Calculated properties

one Pb atom adsorbed on Si(111) with each topmost Si atom capped by a single H
functional: transition-state theory on rev-vdW-DF2 with r²SCAN+rVV10's prefactor
remark: the same calculation in r2SCAN+rVV10 missed its lab check on barriers; it has partly or wholly broken a bond of the surface; assumes that the spin changes freely along the path
surface-diffusion hop rate per path, lowest-barrier direction, 25 °C: 7.7 s⁻¹
surface-diffusion hop rate per path, lowest-barrier direction, 100 °C: 1800 s⁻¹
surface-diffusion hop rate per path, lowest-barrier direction, 250 °C: 860000 s⁻¹
surface-diffusion hop rate per path, lowest-barrier direction, 400 °C: 2.7e+07 s⁻¹

interstitial Y atom in a-SiOₓ (x = 1.5), charge +1, Fermi level at mid-gap, mean over cells' lowest sites
functional: r²SCAN+rVV10 on r²SCAN geometries
remark: not checked against measurements; the glass is a bond-switching model; the glass settled further in some cells
heat of solution relative to bulk Y: -0.33 eV
insertion energy relative to an isolated Y atom: -4.67 eV

InGaZnO4 with an amorphous structure, O atom (bonded to 2 In and 1 Ga; 2.80 Å from the defect) at an O vacancy with one H 4.1 Å away (charge -1; as H on metal; the missing O was bonded to 2 Ga and 1 Zn; the metals nearest to the vacant site are In at 2.0 Å, In at 2.1 Å, In at 2.4 Å, Ga at 2.8 Å and Ga at 3.5 Å)
functional: r²SCAN
remark: such values missed their lab check; a learned potential made the glass; it may ionize in a larger cell; metals trap two of the electrons, and in HSE06 such forms are almost never as stable as charge +1
¹⁷O QCC (C_Q): 5.73 MHz
asymmetry parameter η of the electric field gradient tensor: 0.50

HfC (Fm-3m, no. 225), in tension along [110], other stresses relaxed
functional: GGA-PBEsol
true tensile stress σ at ε = 1%: 4.34 GPa
true tensile stress σ at ε = 2.5%: 10.5 GPa
true tensile stress σ at ε = 5%: 20.1 GPa
true tensile stress σ at ε = 7.5%: 28.5 GPa
true tensile stress σ at ε = 10%: 35.8 GPa
true tensile stress σ at ε = 12.5%: 42.1 GPa